Calculated properties

formula	space group	system	theory	remark	result
Y6Pt13Al4	Im-3m, no. 229	crystal structure from r2SCAN	HSE06 + Boltzmann transport with a constant mean free path	the same calculation in r2SCAN missed its lab check	initial slope dρ_H/dB of the ordinary Hall resistivity at 295 K (negative if electron-like) 2.65 ×10⁻¹⁰ m³/C
amorphous SiO2 after drying, with 1.4 free OH/nm² and exposed, strained Si centers	-	surface O atom (bonded to H and Si, and to Hf of the adsorbate; 0.2 Å above the adsorbate-free surface's top heavy atom) beside reacted HfF4 (split into F2Hf (on O) and 2 × F (on Si)), surface coverage 0.69 nm⁻²	r²SCAN ΔSCF on r²SCAN+rVV10 geometries	its lab check passed, but had no case like this; one small patch, and a learned potential made the glass; the surface is metastable, as it has a lower form; other products may be lower	E_B(O 1s) (adsorbate-free surface E_vac = 0, calibrated to one experimental line) 539.73 eV; ΔBE(O 1s) vs. the substrate peak 1.56 eV; O 1s initial-state shift vs. the substrate line 1.00 eV; final-state (screening) contribution to the O 1s binding energy shift from the substrate line 0.56 eV
(Ca, Hf)-codoped w-GaN with Ca on 4.17% and Hf on 4.17% of cation sites	-	cell and ions relaxed to zero stress, single Ga44Ca2Hf2N48 SQS cell	HSE	this method missed its lab check	calculated energy band gap (counting any defect levels) 3.13 eV
amorphous mixed oxide of indium, gallium and zinc in the atomic proportions 2:1:2	-	O atom (bonded to 1 In, 1 Ga and 1 Zn; 2.77 Å from the defect) at an O vacancy (charge 0; the missing O was bonded to 2 In, 1 Ga and 1 Zn; nearest metals Zn at 1.5 Å, In at 1.9 Å, Ga at 2.5 Å, In at 2.6 Å and Zn at 3.1 Å)	LAK on r²SCAN geometries	such values missed their lab check; a learned potential made the glass	C_Q (e²qQ/h) of ¹⁷O 4.65 MHz
the aqueous cleavage of the Zr-N bond of Zr(OH)3-NHZr(OH)3 (a cluster model of the oxidised surface of a nitride of Zr) by F⁻	-	3 further explicit waters, etchant at 1 mol/L, a path on which the metal first binds the new group	PBE0-D3(BJ)/SMD//B3LYP-D4	this method missed its lab check; the change with temperature is unreliable; the metal has fewer neighbors than in many solids, so may react far more easily than its film; the metal may hold too few waters; ωB97M-V's barriers on metals are below measured ones; forms with a further bridge, which can be much lower, were left out	lg(k/s⁻¹) per bond from Eyring theory at 80 °C and c(etchant) = 1 mol/L 5.2
ligand-exchange pathway from RhCl(PF3)2 + Al(CH3)3 to Rh(CH3)(PF3)2 + Al(CH3)2Cl in the gas phase	-	-	transition-state theory with Eckart tunneling on ωB97M-V//ωB97X-D3(BJ)	not checked against measurements; in ωB97M-V at 300 °C it's limited by collisions, so only an upper bound; overstated, as the saddle lies below the reactants; the pair may be trapped as a complex	log10 of the reaction efficiency k/k_coll at 100 °C in the high-pressure limit 0.0; log10 of the reaction efficiency k/k_coll at 200 °C in the high-pressure limit 0.0; log10 of the reaction efficiency k/k_coll at 300 °C in the high-pressure limit 0.0; log10 of the reaction efficiency k/k_coll at 400 °C in the high-pressure limit 0.0
clean Cu(111) surface after uptake of 13.7 Cl atoms/nm²	-	reaction HCl(g) → Cl(surface) + 1/2 H2(g), surface area of 0.66 nm² per cell	RPBE//r²SCAN+rVV10	r2SCAN+rVV10 missed its lab check; a rebuilt layer, which a real surface needn't reach	mean differential reaction energy over the range from zero to this coverage -0.12 eV
TiTaN2	I4_1/amd, no. 141	vacancy-mediated migration of cobalt, ordered alloy, substitutional on the N site, paired with a N vacancy	PBEsol on r²SCAN geometries	not checked against measurements; activation energies built on it missed their lab check	migration barrier in all three dimensions 2.46 eV; highest transition-state energy among the impurity hops, referenced to the ground-state impurity–vacancy complex 2.03 eV
a-InGaZnO4	-	O atom (of a hydroxyl; neighbours Ga at 1.92 Å (which has 4 O), In at 2.21 Å (6 O), Zn at 2.29 Å (5 O); H at 0.982 Å; 0.98 Å from the defect) at interstitial H (charge +1; as a hydroxyl; nearest metals Zn at 2.2 Å, Ga at 2.3 Å, In at 2.4 Å, In at 2.6 Å and Zn at 2.7 Å)	r²SCAN with half a core hole	such values missed their lab check; a learned potential made the glass	chemical shift of the O K absorption edge onset vs. the same atom with the defect absent 2.28 eV; O K-edge XANES centroid shift (same atom, with defect minus without) 1.27 eV
a free-standing (-101) film of 8 cation layers cut from monoclinic (P21/c) ZrO2	-	with 3 HCl taken up on each face per 35 Å² cell	one-shot HSE06 on r²SCAN+rVV10 orbitals and geometries	not checked against measurements; sensitive to the arrangement of H; the k-mesh can miss a band edge	χ (bulk CBM, two-surface average) 3.91 eV
gas-phase reaction Al(OtBu)3 → Al(OtBu)2 + OtBu	-	-	a collision-limit estimate on r²SCAN-D4//PBE0-D3(BJ)	not checked against measurements	upper bound on log10(k∞/s⁻¹) at 200 °C -29.9; upper bound on log10(k∞/s⁻¹) at 300 °C -20.9; upper bound on log10(k∞/s⁻¹) at 400 °C -14.6
gaseous YCl2I	-	name: dichloroiodoyttrium	ωB97M-V//ωB97X-D3(BJ)	-	iodine 5p content of the orbital vacated by vertical electron removal 91 %; yttrium 4d content of the orbital vacated by vertical electron removal 4 %; RMS radius of the orbital vacated by vertical ionization 1.7 Å
AsH3 adsorbed on bare θ-TaN(0001), ending in Ta	-	coverage 1.12 per nm², reacted: split into AsH (on Ta) and 2 × H (on Ta), 2 As-H bonds opened	RPBE	the same calculation in r2SCAN+rVV10 missed its lab check; the surface is metastable, as it has a lower form	adsorption energy of the reacted state relative to the gas-phase molecule (negative if exothermic) -4.72 eV
I2* dissociation into 2 I* on the Si-terminated (112) surface of tetragonal WSi2	-	-	rev-vdW-DF2	the saddle is mainly another motion than the bond's breaking	d(I–I) at the saddle point for the bond being cleaved 3.06 Å; magnitude of the imaginary frequency at the transition state in the rigid-slab approximation 9 cm⁻¹; net charge on the adsorbate at the saddle point (Bader partitioning) -0.50 e; zero-point vibrational energy correction to the forward reaction barrier 0.00 eV
16-formula-unit anatase TiO2 cell containing 4 Al_Ti and 2 oxygen vacancies (V_O)	-	lowest-energy config. found, stress = 0, SG P-1	GGA-PBEsol	not checked against measurements; a lower form of the anatase cell exists	lowest zone-centre optical mode frequency (46-atom cell, LO–TO splitting neglected) 81 cm⁻¹; maximum zone-center optical frequency ω_max for the 46-atom cell excluding LO-TO splitting 949 cm⁻¹
4H-silicon carbide	-	molybdenum interstitial, μ_tot(q = +2) = 2 μB, μ_tot(q = +1) = 1 μB	HISS	the spin is unsure; such values missed their lab check	reorganisation energy λ for q = +2, starting at the q = +1 equilibrium geometry 0.33 eV; Huang–Rhys factor S for relaxation in charge state +2 from the geometry of charge state +1 4.2; effective phonon energy at charge +2, +2/+1 configuration coordinate 70 meV; reorganisation energy λ for q = +1, starting at the q = +2 equilibrium geometry 0.34 eV; Huang–Rhys factor S for relaxation in charge state +1 from the geometry of charge state +2 4.3; effective phonon energy at charge +1, +2/+1 configuration coordinate 71 meV